Computed values

Compound; Symmetry; System; Functional; Nearest-neighbor In-O distance (charge state +1) [Å]; Indium displacement from the lattice site in the +1 charge state [Å]
magnesium zinc oxide MgZnO₂; Pmc2₁; indium atom occupying a magnesium lattice site (In(Mg)), alloy with an ordered atomic arrangement; DFT-HSE06; 2.04; 0.03
monoclinic ZrO₂; -; indium atom occupying a zirconium lattice site (In(Zr)); DFT-r2SCAN; 2.09; 0.20